Computed values

Formula; Symmetry; Theory; Result
ordered Ta0.5Nb0.5; #65; r2SCAN; "mean Bader charge on tantalum atoms -0.12 e; mean Bader charge on niobium atoms 0.12 e"
Y4AlSe3; Cmmm; r²SCAN+rVV10; "mean Bader charge on yttrium atoms 1.64 e; mean Bader charge on aluminum atoms -1.86 e; mean Bader charge on selenium atoms -1.56 e"
Fe4MgAs12; #204; r2SCAN; "mean Bader charge on magnesium atoms 1.62 e; mean Bader charge on iron atoms 0.34 e; mean Bader charge on arsenic atoms -0.25 e"
CoSc2; #12; r2SCAN; "mean Bader charge on scandium atoms 1.12 e; mean Bader charge on cobalt atoms -2.24 e"
TlCaYCl6; P-31c; r²SCAN+rVV10; "mean Bader charge on thallium atoms 0.80 e; mean Bader charge on calcium atoms 1.60 e; mean Bader charge on yttrium atoms 2.18 e; mean Bader charge on chlorine atoms -0.76 e"
Si3C; #115; r2SCAN; "mean Bader charge on silicon atoms 0.85 e; mean Bader charge on carbon atoms -2.54 e"
Cr2ScB6; #71; r2SCAN; "mean Bader charge on scandium atoms 1.65 e; mean Bader charge on chromium atoms 0.93 e; mean Bader charge on boron atoms -0.59 e"
C5H9EuN2O8; #20; r²SCAN+rVV10; "mean Bader charge on nitrogen atoms -1.34 e; mean Bader charge on hydrogen atoms 0.28 e; mean Bader charge on europium atoms 2.25 e; mean Bader charge on carbon atoms 1.64 e; mean Bader charge on oxygen atoms -1.28 e"
Y3NiHg2In3; P-62m; r2SCAN; "mean Bader charge on yttrium atoms 1.67 e; mean Bader charge on nickel atoms -0.94 e; mean Bader charge on mercury atoms -1.62 e; mean Bader charge on indium atoms -0.28 e"
Zn2YSr; #123; r2SCAN; "mean Bader charge on strontium atoms 1.25 e; mean Bader charge on yttrium atoms 1.48 e; mean Bader charge on zinc atoms -1.36 e"
Ca4Nb2O9; P1; r2SCAN; "mean Bader charge on calcium atoms 1.59 e; mean Bader charge on niobium atoms 2.82 e; mean Bader charge on oxygen atoms -1.34 e"
HfZr; P-6m2; r2SCAN; "mean Bader charge on hafnium atoms -0.24 e; mean Bader charge on zirconium atoms 0.28 e"
TlZnSm; #194; r2SCAN; "mean Bader charge on samarium atoms 1.45 e; mean Bader charge on zinc atoms -0.27 e; mean Bader charge on thallium atoms -1.18 e"
AgK2I3; #62; r²SCAN+rVV10; "mean Bader charge on potassium atoms 0.84 e; mean Bader charge on silver atoms 0.29 e; mean Bader charge on iodine atoms -0.66 e"
ZnPt2Pd; #11; r2SCAN; "mean Bader charge on palladium atoms -0.09 e; mean Bader charge on platinum atoms -0.29 e; mean Bader charge on zinc atoms 0.67 e"
C28H12F4N4O2S2; P-1; r²SCAN+rVV10; "mean Bader charge on carbon atoms 0.30 e; mean Bader charge on hydrogen atoms 0.08 e; mean Bader charge on oxygen atoms -1.15 e; mean Bader charge on nitrogen atoms -1.22 e; mean Bader charge on sulfur atoms 0.28 e; mean Bader charge on fluorine atoms -0.67 e"
yttrium diselenide; #14; r2SCAN; "mean Bader charge on yttrium atoms 1.96 e; mean Bader charge on selenium atoms -0.98 e"
La2O2(O2); C2/m; r2SCAN; "mean Bader charge on lanthanum atoms 2.14 e; mean Bader charge on oxygen atoms -1.07 e"
GaZn2Pt3; #164; r2SCAN; "mean Bader charge on platinum atoms -0.76 e; mean Bader charge on zinc atoms 0.69 e; mean Bader charge on gallium atoms 0.89 e"
C11H11CuNO7; #2; r²SCAN+rVV10; "mean Bader charge on nitrogen atoms -1.29 e; mean Bader charge on hydrogen atoms 0.39 e; mean Bader charge on copper atoms 1.25 e; mean Bader charge on carbon atoms 0.40 e; mean Bader charge on oxygen atoms -1.24 e"
C24H19NO5S; #1; r²SCAN+rVV10; "mean Bader charge on carbon atoms 0.13 e; mean Bader charge on hydrogen atoms 0.08 e; mean Bader charge on oxygen atoms -0.96 e; mean Bader charge on nitrogen atoms -0.10 e; mean Bader charge on sulfur atoms 0.34 e"
Nb12MoIn3; Pmmm; r2SCAN; "mean Bader charge on niobium atoms 0.29 e; mean Bader charge on molybdenum atoms -0.92 e; mean Bader charge on indium atoms -0.85 e"
SrCaPd2In4; Amm2; r2SCAN; "mean Bader charge on strontium atoms 1.34 e; mean Bader charge on calcium atoms 1.39 e; mean Bader charge on palladium atoms -1.11 e; mean Bader charge on indium atoms -0.13 e"
IrCdAsO6; #163; r2SCAN; "mean Bader charge on cadmium atoms 1.45 e; mean Bader charge on iridium atoms 2.05 e; mean Bader charge on arsenic atoms 2.80 e; mean Bader charge on oxygen atoms -1.05 e"
CuHfMg14; #38; r2SCAN; "mean Bader charge on magnesium atoms 0.65 e; mean Bader charge on hafnium atoms -4.80 e; mean Bader charge on copper atoms -2.97 e"
Pt4FeMo; #12; r2SCAN; "mean Bader charge on molybdenum atoms 1.14 e; mean Bader charge on iron atoms 0.85 e; mean Bader charge on platinum atoms -0.50 e"
C16H19NO2; #4; r²SCAN+rVV10; "mean Bader charge on carbon atoms 0.16 e; mean Bader charge on hydrogen atoms 0.04 e; mean Bader charge on oxygen atoms -1.20 e; mean Bader charge on nitrogen atoms -1.01 e"
WAg2Se4; #121; r²SCAN+rVV10; "mean Bader charge on silver atoms 0.29 e; mean Bader charge on tungsten atoms 1.39 e; mean Bader charge on selenium atoms -0.49 e"
LaAu2Bi; P63/mmc; r²SCAN+rVV10; "mean Bader charge on lanthanum atoms 1.66 e; mean Bader charge on gold atoms -0.81 e; mean Bader charge on bismuth atoms -0.05 e"
CoNaRb2H6; #225; r2SCAN; "mean Bader charge on rubidium atoms 0.77 e; mean Bader charge on sodium atoms 0.86 e; mean Bader charge on cobalt atoms 0.54 e; mean Bader charge on hydrogen atoms -0.49 e"
Sr2EuP2O8; #166; r2SCAN; "mean Bader charge on strontium atoms 1.67 e; mean Bader charge on europium atoms 1.66 e; mean Bader charge on phosphorus atoms 3.86 e; mean Bader charge on oxygen atoms -1.59 e"
Pt14MnW; #123; r2SCAN; "mean Bader charge on tungsten atoms 1.48 e; mean Bader charge on manganese atoms 1.13 e; mean Bader charge on platinum atoms -0.19 e"